Computed values

## interstitial O near the interface of amorphous Al2O3 on amorphous In3GaZn2O8, 2.4 Å into the amorphous In3GaZn2O8 from interface 1, bonded to 2 Ga + 1 O at charge +2, bonded to 2 Ga + 1 Zn at charge -2
TASK results
remark: one site in one model; a metastable level in HSE06; the glass itself may hold the carrier; not converged with the cell's size; its depth differs with its charge; the same calculation in HSE06 missed its lab check
trap energy E_T − E_V for the -1/-2 transition, with respect to the a-In3GaZn2O8 valence band: 0.07 eV

## C replacing O, plus added H, near the interface of an amorphous HfO2 layer on amorphous In3GaZn2O8, z = 0.5 Å into amorphous In3GaZn2O8, with z = 0 at interface 1
HSE06 results
remark: one site in one model; one charge is only metastable; the glass itself may hold the carrier; this method missed its lab check
trap energy E_T − E_V for the +1/0 transition, with respect to the a-In3GaZn2O8 valence band: 2.39 eV